{"compound": "H-phase Ti2CS", "method": "GGA-PBEsol", "density of states within about 0.2 eV of the Fermi level [states/eV per atom]": 0.246}
{"compound": "TiTaW2", "space_group": "P4/mmm", "method": "DFT-LDA", "density of states within about 0.2 eV of the Fermi level [states/eV per atom]": 1.179, "mean Fermi velocity [10⁵ m/s]": 5.100}
{"compound": "cubic Laves phase NaAu2", "method": "r²SCAN", "density of states within about 0.2 eV of the Fermi level [states/eV per atom]": 0.228, "Drude plasma energy (mean over directions) [eV]": 5.792, "resistivity times mean free path, ρλ (mean over directions) [10⁻¹⁶ Ω m²]": 15.31}
{"compound": "Ta2ZrC3", "space_group": "I4/mmm", "system": "on the lattice of Hf2ZrC3", "method": "DFT-LDA", "density of states within about 0.2 eV of the Fermi level [states/eV per atom]": 0.320}